Computed values

HSE12s predicts that OsS2Br12 (space group C2/m) (on the lattice of OsSe2Br12) has a magnetic moment per atom of 0.1 Bohr magnetons per atom.

DFT-HSE06 gives intermetallic CaLaZn (space group I4mm) (+1.6% uniaxial deformation along [100]) a theoretical band gap of 0.0 eV.